At the optB88-vdW level, GaBAs2 (space group P-4m2) shows a volume per atom of 18.8 Å³ per atom.
At the MACE-MPA-0 (machine-learned potential) level, SnSiO4 (space group P63) (-3% biaxial strain in the (0001) plane) shows a volume per atom of 18.8 Å³ per atom.